The Pt 4f core level of Pt2Sc2O7 [#227] (reference: platinum, in space group 225) was studied in DFT (r2SCAN), where its BE relative to the VBM equals 73.30 eV, its XPS chemical shift equals 2.23 eV, its initial-state contribution to the core-level shift equals 0.71 eV and its screening correction to the initial-state core-level shift equals 1.51 eV.